Q: What does HSE06 (partly with r2SCAN force constants) + T-matrix and Boltzmann transport give for interstitial P in 3C-SiC (space group F-43m) (charge +1, no free-carrier scattering, 1e20 defects/cm³) (remark: the same calculation in r2SCAN missed its lab check on dopants that give free carriers; the defect's scattering is probably a little low; may not be converged in the phonon mesh; from a small supercell, whose images affect the defect strongly)?
A: The κL at 200 K is 266 W/m·K, the κL at 400 K is 154 W/m·K and the κL at 600 K is 113 W/m·K.